Simulation summary

Crystal	Space group	Case	Functional	Remark	Hf 4f BE shift referenced to the hafnium-on-aluminum defect with charge +1 [eV]
wurtzite AlN	P63mc	Hf on Al's site next to a vacancy of N, charge -2, atom: Hf with 4 N at 2.13 to 2.94 Å and 3 Al at 2.70 to 2.76 Å, part of the defect	HSE06 ΔSCF on r2SCAN geometries	such values missed their lab check, which had only other elements; the frozen core may make Hf's shifts 10 to 20% too large	-3.75